Within rev-vdW-DF2, rhombohedral Se (R-3, rhombohedral) is found to have a total-energy difference E − E_C2/c of -54.67 meV/atom. triclinic GaCsTe2 (P-1, triclinic) was studied in PET-OMAD-S (machine-learned potential), where its total-energy difference E − E_C2/c equals 0.000 meV/atom. Mg2TaN3 (Cmc21) was studied in DFT (r2SCAN), where its total-energy difference E − E_C2/c equals 51.45 meV/atom.